Simulation summary

At the RPBE level, the (0001) surface of TaSe in R-3m shows an adsorption energy of CO by RPBE of -0.013 eV.
At the r2SCAN level, orthorhombic potassium sulfocyanide shows a shear modulus of 11 GPa and a Young's modulus of 27 GPa.
At the r2SCAN level, Mo as a dilute alloying solute in ZnZr8N4 in I4/m, No. 87 shows a heat of solution of Mo of 0.32 eV, a heat of solution of Mo at saturation of 0.40 eV and a change of volume by one atom of Mo of -2.7 Å³.
At the r2SCAN level, kesterite Na2ZnSnS4(301) shows a surface energy of 0.44 J/m².